First-principles data

| Formula | Symmetry | Functional | Valence-band spin-splitting energy [meV] | Spin-splitting parameter α of the valence band [eV Å] | Spin splitting of the conduction band [meV] | Spin-splitting strength α in the conduction band [eV Å] |
|---|---|---|---|---|---|---|
| Mg3Sb2 | No. 167 | r²SCAN + spin-orbit coupling | 0.00 | 0.00 | 0.00 | 0.00 |
| Zn2(SO3)(SO4) | No. 2 | r²SCAN + spin-orbit coupling | 0.00 | 0.00 | 0.00 | 0.00 |
| C2H10Br2N4OS2 | No. 13 | r²SCAN + spin-orbit coupling | 0.00 | 0.00 | 0.00 | 0.00 |
| Ac3PaP2N8 | No. 164 | r²SCAN + spin-orbit coupling | 0.00 | 0.00 | 0.00 | 0.00 |
| HgGe(PO4)2 | No. 12 | r²SCAN + spin-orbit coupling | 0.00 | 0.00 | 0.00 | 0.00 |
| Rb3BiCl6 | No. 14 | r²SCAN + spin-orbit coupling | 0.00 | 0.00 | 0.00 | 0.00 |
| Y2NBrCl2 | C2/m | r²SCAN + spin-orbit coupling | 0.00 | 0.00 | 0.00 | 0.00 |
| TlMgF5 | C2/c | r²SCAN + spin-orbit coupling | 0.00 | 0.00 | 0.00 | 0.00 |